Computed values

Compound & Space group & System & Method & Surface energy σ [J m⁻²] \\
\hline
(001) ZnBa$_2$AsN surface & P2$_1$/m, no. 11 & Ba-terminated, with As beneath & r²SCAN+rVV10 & 0.64 \\